Simulation summary

With r2SCAN, we obtain for interstitial Co in GeSi3 (P-4m2) (an ordered alloy) a distance between Co and its nearest neighbor Si in the +1 charge state of 2.41 Å.